DFT results

An In atom (bonded to 6 O; 2.78 Å from the defect) at interstitial H (charge +1; as a hydroxyl; nearest metals Zn at 2.4 Å, In at 2.6 Å, In at 2.7 Å, In at 2.8 Å and In at 2.8 Å) in amorphous InGaZnO4 (cooled at 3 K/ps) was studied in r²SCAN (remark: not checked against measurements; a learned potential made the glass; without the cell's charged background, about 0.2 eV higher per unit of positive charge; with the core hole its sign may differ), where its initial-state indium 1s core-electron binding energy minus its mean value in the film without defects equals 0.40 eV and its initial-state In 1s core-level binding energy shift relative to the same atom in the defect-free structure equals 0.03 eV.